Computed values

the aqueous cleavage of the B-O bond of B(OH)2-OSi(OH)3 (a cluster model of borosilicate glass) by water (helped by NH4⁺) (3 further explicit waters, etchant at 1 mol/L, an alternative to the lowest path found, associative path) was studied in PBE0-D3(BJ)/SMD//B3LYP-D4 (remark: this method missed its lab check), where its Gibbs energy of activation at 25 °C taken as the largest increase from the reactants or any preceding minimum equals 63.9 kJ/mol. Within ωB97M-V/SMD//B3LYP-D4, the oxidation of the Ge–H bond in GeH3-H by peracetic acid in aqueous solution (3 further explicit waters, etchant at 1 mol/L, one-step oxidation) (remark: this method missed its lab check; B3LYP-D4 and ωB97M-V disagree, so the saddle may be misplaced; probably too high, as this functional overestimates saddles with a long O-O bond; ωB97M-V's barriers for Ge and SiGe are far above those from measured etch rates) is found to have a Gibbs energy of activation at 25 °C taken as the largest increase from the reactants or any preceding minimum of 136.0 kJ/mol, a log10 of the Eyring rate constant per bond (s⁻¹) at 25 °C and 1 M etchant of -11.0 and a decimal logarithm of the second-order Eyring rate coefficient per bond in dm³ mol⁻¹ s⁻¹ at 25 °C and infinite dilution of -11.0. the reaction of the HF2⁻ anion with Ge(OH)3–SiH3 (model compound for SiGe) that cleaves the Ge–Si linkage in water (3 further explicit waters, etchant at 1 mol/L, associative path) was studied in PBE0-D3(BJ)/SMD//B3LYP-D4 (remark: this method missed its lab check; ωB97M-V's barriers for Ge and SiGe are far above those from measured etch rates), where its Gibbs energy of activation at 25 °C taken as the largest increase from the reactants or any preceding minimum equals 148.2 kJ/mol and its log10 of the Eyring rate constant per bond (s⁻¹) at 25 °C and 1 M etchant equals -13.2. aqueous Si-O scission with F⁻ as the etching species (Si(OH)3-OSi(OH)3 cluster for SiO2) (6 further explicit waters, etchant at 1 mol/L, associative path) was studied in LC-ωPBE-D3(BJ)/SMD//B3LYP-D4 (remark: this method missed its lab check), where its Gibbs energy of activation at 25 °C taken as the largest increase from the reactants or any preceding minimum equals 60.4 kJ/mol and its log10 of the Eyring rate constant per bond (s⁻¹) at 25 °C and 1 M etchant equals 2.2. Within PBE0-D3(BJ)/SMD//B3LYP-D4, H3PO4-promoted Si–O hydrolysis in water of Si(OSiH3)2(CH3)-OSiH3 (a cluster model of low-k organosilicate glass) (3 further explicit waters, etchant at 1 mol/L, associative path) (remark: this method missed its lab check) is found to have a Gibbs energy of activation at 25 °C taken as the largest increase from the reactants or any preceding minimum of 106.6 kJ/mol and a log10 of the Eyring rate constant per bond (s⁻¹) at 25 °C and 1 M etchant of -5.9. the cleavage of the Si–O bond by HF in water for the Si(OH)F2-OSiH3 cluster model of SiO2 (3 further explicit waters, etchant at 1 mol/L, associative path) was studied in PBE0-D3(BJ)/SMD//B3LYP-D4 (remark: this method missed its lab check), where its Gibbs energy of activation at 25 °C taken as the largest increase from the reactants or any preceding minimum equals 38.0 kJ/mol and its log10 of the Eyring rate constant per bond (s⁻¹) at 25 °C and 1 M etchant equals 6.1. Within ωB97M-V/SMD//B3LYP-D4, the H3PO4-promoted hydrolytic cleavage of the Si(OH)2-NH bond (Si–N) in cyclic Si(OH)2NH(SiH2NH) (a cluster model for silicon nitride) in water (3 further explicit waters, etchant at 1 mol/L, associative path) (remark: this method missed its lab check; ωB97M-V's Si-N barriers are far below those from measured etch rates) is found to have a Gibbs energy of activation at 25 °C taken as the largest increase from the reactants or any preceding minimum of 15.5 kJ/mol and a log10 of the Eyring rate constant per bond (s⁻¹) at 25 °C and 1 M etchant of 10.1. Within ωB97M-V/SMD//B3LYP-D4, attack by H3PO4(aq) on the SiON model cluster Si(NH2)(OH)2-OSiH3 with rupture of the Si–O bond (3 further explicit waters, etchant at 1 mol/L, associative path) (remark: this method missed its lab check; probably overstates the barrier, as another protonated group would leave first) is found to have a Gibbs energy of activation at 25 °C taken as the largest increase from the reactants or any preceding minimum of 67.5 kJ/mol, a log10 of the Eyring rate constant per bond (s⁻¹) at 25 °C and 1 M etchant of 1.0 and a decimal logarithm of the second-order Eyring rate coefficient per bond in dm³ mol⁻¹ s⁻¹ at 25 °C and infinite dilution of 7.3.